At the hybrid DFT (HSE06) level, the Ni-Rh-Al compound NiRh3Al8 [No. 221] (remark: without LO-TO splitting) shows a highest zone-center phonon of 343 cm-1.
At the MACE-MPA-0 (machine-learned potential) level, L10 VIr (+1% biaxial strain in (100), no Poisson relaxation) (remark: without LO-TO splitting) shows a highest zone-center phonon of 197 cm-1.
According to DFT (r2SCAN), CdZn3TeSSe2 [No. 38] has a lattice constant a of 4.101 Å, a lattice constant b of 8.287 Å, a lattice constant c of 11.69 Å, a density of 5.234 g/cm³ and a mean distance to the nearest neighbour of 2.481 Å.
According to DFT (LDA), the Sr-Mg-La compound SrMgLa2 [No. 25] (using the CaMgLa2 cell parameters) has a calculated band gap of 0.00 eV.
According to MACE-MPA-0 (machine-learned potential), LaTaSe4 [Cmc21] has a formation energy of -1.13 eV/atom.
At the DFT (r2SCAN) level, Ge6SiC [No. 160] (+0.5% axial strain in the [0001] direction) shows a density of states within about 0.2 eV of the Fermi level of 0.059 states/eV per atom, an energy relative to the unstrained cell of 0.277 meV/atom and a uniaxial stress, positive in tension of 0.929 GPa.
At the PET-MAD-S 1.6 (machine-learned potential) level, lithium indium arsenide (LiInAs) [No. 164] shows a bulk modulus of 44 GPa.
According to SevenNet-l3i5 (machine-learned potential), HfZrInGa [P4mm] (remark: doubtful: it relaxed to a cell whose proportions differ from the given one's by over 8%) has a formation energy of -0.40 eV/atom.
According to DFT (LDA), In2Te2BrI [No. 8] has a volume of 35.0 Å³/atom.
According to DFT (r2SCAN), Pb2MnI6 [P-31m] has a magnetic moment of 0.56 μB/atom.
At the GFN1-xTB (tight binding) level, In2Ga2As3Sb [No. 156] (P = 1.5 GPa) (remark: without LO-TO splitting) shows a highest zone-center phonon of 259 cm-1.
According to DFT (r2SCAN), Nb3SeS5 [R3] has a calculated band gap of 0.00 eV.